Calculated properties

According to TM, Nb substituting for W in WAs2 in C2/m (1 in 12) (remark: doubtful: it includes the strain energy of another functional's geometry) has a substitutional energy of -1.43 eV.
According to r2SCAN, a lead-on-indium substitution (PbIn) in AgInSTe in I2$_{1}$2$_{1}$2$_{1}$ (1 in 8) has a substitutional energy of 1.22 eV.
According to r2SCAN, BaAuSbTe$_{3}$(010) in P2$_{1}$/m (6.7 Å film) has a ⟨d$_{NN}$⟩ of 2.849 angstrom, a slab thickness between the outermost nuclei of 5.205 angstrom and a shortest interatomic distance of 2.652 angstrom.
According to HSE06, the (001) surface of TiTaO4 in P2/c (5.0 Å film) has an ionization energy of 4.40 eV.
At the LDA level, the (101) surface of TiZn in P4/mmm (13.5 Å film) shows a workfunction of 4.57 eV.
At the HSE06 level, a (10-10) film of ZrAuIn (about 12 Å thick (on the ordered crystal's own axes)) shows a density of states N(E) averaged over approximately E$_{F}$ ± 0.2 eV of 0.556 states/eV per atom.
At the r2SCAN+SOC level, the (100) face of Pd-Au-Cu compound Pd$_{3}$Au$_{3}$Cu$_{2}$ in Immm (7.8 Å film) (remark: doubtful: it includes the strain energy of another functional's geometry) shows a surface energy σ of 1.59 J/m^2.
At the r2SCAN level, a chlorine-on-sulfur substitution (ClS) in La$_{2}$SeS in P4/mmm (1 in 8) shows a density of states N(E) averaged over approximately E$_{F}$ ± 0.4 eV of 0.581 states/eV per atom.
According to HISS, RbGaSbH(11$\bar{2}$0) in P3m1 (10.9 Å film) has a theoretical energy band gap of 2.11 eV.
According to HSE06, the (110) face of Mn-Pd-Ga compound MnPdGa$_{2}$ in P4/mmm (5.9 Å film) has a workfunction of 4.57 eV.
At the TASK level, the (100) face of Fe-Pt-Ni compound Fe$_{3}$Pt$_{2}$Ni in C2/m (12.8 Å film) shows a net magnetic moment μ of 1.83 μB/atom.
According to r2SCAN, the scandium tin telluride Sc$_{5}$SnTe$_{5}$ in C2/m has a shortest interatomic distance of 2.879 angstrom.
At the PBEsol level, a manganese-on-titanium substitution (MnTi) (site 1 of 2) in zirconium titanium niobium nitride Zr$_{2}$Ti$_{4}$NbN$_{7}$ in Immm (12.5% Mn) shows a density of states N(E) averaged over approximately E$_{F}$ ± 0.4 eV of 0.414 states/eV per atom, a spin polarisation of the electronic states near the Fermi level of 6.18 %, a total spin magnetic moment of the cell of 4.101 Bohr magnetons and a largest local spin magnetic moment μ$_{spin}$ of 3.521 Bohr magnetons.
According to B3LYP, a gallium-on-copper substitution (GaCu) (site 1 of 2) in copper platinum fluoride CuPtF$_{6}$ in P$\bar{1}$ (1 in 6) (remark: doubtful: the k-mesh, or the interpolation on it, may be too coarse) has a theoretical energy of the lowest unoccupied state relative to the highest occupied state of 0.319 eV.
According to LDA, an antimony-on-phosphorus substitution (SbP) (3-fold site) in In$_{3}$B$_{2}$P$_{2}$As$_{3}$ in Cm (1 in 6) has a density of states N(E) averaged over approximately E$_{F}$ ± 0.4 eV of 0.058 states/eV per atom.
According to r2SCAN, a neutral Ga vacancy (site 3 of 3) in YFe6Ga6 in Immm (26-atom cell) has a density of states N(E) averaged over approximately E$_{F}$ ± 0.4 eV of 0.553 states/eV per atom, a spin polarisation of the electronic states near the Fermi level of -17.56 %, a total spin magnetic moment of the cell of 26.58 Bohr magnetons and a largest local spin magnetic moment μ$_{spin}$ of 2.575 Bohr magnetons.
According to HISS, NbW3Co8 in P-4m2 has a theoretical energy band gap of 0.00 eV.
At the HSEsol level, neutral antisite indium on the niobium sublattice (InNb) in Nb-Cu-In compound NbCuIn$_{2}$ in P4/mmm (32-atom cell) shows a density of states N(E) averaged over approximately E$_{F}$ ± 0.4 eV of 0.300 states/eV per atom.
According to SG4, the (010) face of cadmium metastannate (CdSnO$_{3}$) in P2$_{1}$/m (11.4 Å film) (remark: doubtful: it includes the strain energy of another functional's geometry) has a surface energy σ of 1.09 J/m^2.
At the r2SCAN level, a phosphorus-on-carbon substitution (PC) (site 3 of 4) in hafnium titanium carbide Hf$_{2}$TiC$_{3}$ in P$\bar{3}$m1 (1 in 24) shows a substitutional energy of 0.97 eV.
According to HSE06, the (10$\bar{1}$0) face of Ti-Nb-Ru compound TiNb$_{2}$Ru$_{3}$ in P$\bar{3}$m1 (11.4 Å film) (remark: doubtful: it includes the strain energy of another functional's geometry) has a surface energy σ of 2.40 J/m^2.
According to HSE06, a tungsten-on-chromium substitution (WCr) in Y$_{2}$CrMoCSi$_{2}$ in Cm (1 in 4) has a substitutional energy of -0.97 eV.
According to HSE06+D3, a sheet of ZrSnSe4 in P2/c (2 layers) has a theoretical lowest direct bandgap of 1.294 eV.
According to HSEsol, the Mn-Fe-Pt-Ni compound MnFePt$_{6}$Ni in Fmm2 has a net magnetic moment μ of 1.17 μB/atom.
According to r2SCAN, a tin-on-tellurium substitution (SnTe) in mercury telluride (HgTe) in F$\bar{4}$3m (1 in 16) has a cell length a of 6.571 angstrom, a ⟨d$_{NN}$⟩ (dopant site, 4-fold coordination) of 2.717 angstrom and a volumetric strain based on volume per atom of -0.371 %.
According to r2SCAN+rVV10, Fe4Co2Pt5Ni5 in Amm2 has a density of states N(E) averaged over approximately E$_{F}$ ± 0.4 eV of 0.557 states/eV per atom, a spin polarisation of the electronic states near the Fermi level of -43.30 % and a largest local spin magnetic moment μ$_{spin}$ of 3.338 Bohr magnetons.
According to PBEsol+SOC, the (0001) surface of EuOF in R-3m (6.4 Å film) has a net magnetic moment μ of 1.99 μB/atom.
At the HSE06 level, a zinc-on-indium substitution (ZnIn) in barium copper indium sulfide BaCu$_{3}$InS$_{4}$ in Ama2 (1 in 4) (remark: doubtful: it includes the strain energy of another functional's geometry) shows a substitutional energy of 0.65 eV.
According to HSE06, the (11-20) surface of VW3CN3 in P3m1 (4.3 Å film) has a density of states N(E) averaged over approximately E$_{F}$ ± 0.2 eV of 0.516 states/eV per atom.
According to PET-OMat-S (machine-learned potential), a neutral C-on-N antisite (next to 6 Ti) in Ti2Cr2CN3 in R-3m (32-atom cell, from the pure elements) has a defect formation enthalpy ΔH$_{f}$ of 1.62 eV.
At the PBEsol level, a neutral palladium-site vacancy (VPd) (next to 2 Au, 4 In and 6 Pd) in Pd-Au-In compound Pd$_{5}$AuIn$_{2}$ in I4/mmm (32-atom cell, from the pure elements) shows a defect formation enthalpy ΔH$_{f}$ of 1.29 eV.
At the PET-OMAD-S (machine-learned potential) level, the (100) face of Ta-W compound Ta$_{8}$W in I4/mmm (9.8 Å film) shows a surface energy σ of 2.70 J/m^2.